Calculated properties

According to HSE06 hybrid DFT, Cd3BeSe4 [I-42m] has a volume of 25.4 Å³/atom.

According to r2SCAN+rVV10, Pt3Ag2 [R-3m] has a plasma frequency along a of 7.76 eV, a plasma frequency along b of 7.76 eV, a plasma frequency along c of 4.73 eV and a highest plasma frequency of any direction of 7.76 eV.

At the r2SCAN meta-GGA level, Pd3B [C2/m] shows a density of 10.29 g/cm³, an energy above competing phases of 20 meV/atom, a cohesive energy of 4.86 eV/atom and a states at Fermi level of 0.34 per eV per atom. Experiment gives Pd3B (Pnma) a density of 10.925 g/cm³ (X-ray).

According to r2SCAN meta-GGA, the (10-12) surface of Mg3BiSb [P3m1] has a surface energy of 0.41 J/m2.

At the r2SCAN meta-GGA level, LiMg6Rh [I4/mmm] shows an energy of formation of -0.20 eV/atom.

At the r2SCAN meta-GGA level, Sr5Bi2Sb2 [Cmce] shows a density of 5.51 g/cm³, an energy above competing phases of 8 meV/atom and a cohesive energy of 3.23 eV/atom.

According to r2SCAN+rVV10, BaS3 [P-421m] has an energy of formation of -1.32 eV/atom.

According to r2SCANh, AgBi3O6 [P2/m] has a calculated least direct gap of 1.52 eV, a calculated band gap with spin-orbit coupling of 1.38 eV, a density of 9.07 g/cm³ and an energy above competing phases of 73 meV/atom.

According to r2SCAN meta-GGA, Sc3Se2S2 [R-3m] has a calculated band gap of 0.00 eV.

According to r2SCAN, quasi-harmonic to first order, MgSnP2 [I-42d] has a mean linear thermal expansion at 300 K by r2SCAN of 4.6 10⁻⁶/K, a mean linear thermal expansion from 300 to 1000 K by r2SCAN of 5.5 10⁻⁶/K, a mean Grüneisen parameter at 300 K by r2SCAN of 0.58, a thermal pressure coefficient at 300 K by r2SCAN of 0.85 MPa/K, a thermal expansion along a at 300 K by r2SCAN of 5.0 10⁻⁶/K and a thermal expansion along b at 300 K by r2SCAN of 5.0 10⁻⁶/K.

At the r2SCAN meta-GGA level, the (211) surface of Pd6Ag2S [Fm-3m] shows a surface energy of 1.37 J/m2.

At the Boltzmann equation in the hybrid HSE06, with Ti's mass set to 178.5 level, Ti2O(PO4)2 [C2/m] (temperature: 300, mass of: Ti, mass: 178.5) shows a mean lattice thermal conductivity at 300 K by the Boltzmann equation in HSE06, with one element's mass changed of 4.70 W/(m K), a lattice thermal conductivity in its best direction at 300 K by the Boltzmann equation in HSE06, with one element's mass changed of 7.62 W/(m K), a lattice thermal conductivity in its worst direction at 300 K by the Boltzmann equation in HSE06, with one element's mass changed of 2.78 W/(m K), a ratio of the best direction's lattice thermal conductivity to the worst's at 300 K by the Boltzmann equation in HSE06, with one element's mass changed of 2.74, a mean lattice thermal conductivity with one isotope of each element at 300 K by the Boltzmann equation in HSE06, with one element's mass changed of 4.73 W/(m K) and a mean width of the phonons, as a share of their frequency, at 300 K by the Boltzmann equation in HSE06, with one element's mass changed of 2.10 %.

At the r2SCAN+U level, zincochromite (zinc chromite) shows a largest atomic moment of 2.44 μB, a magnetisation of 0.00 T and a lead of parallel spins over the best other order of -25 meV per magnetic atom.

According to r2SCAN meta-GGA, the (21-31) surface of SrCu3Si2 [P6/mmm] has a work function of 3.36 eV.

At the rev-vdW-DF2 level, Mg2AsN3 [Cmc21] shows a calculated band gap of 2.60 eV.

At the r2SCAN+rVV10 level, the (221) surface of Ta2MnB2 [P4/mbm] shows a surface energy of 3.73 J/m2.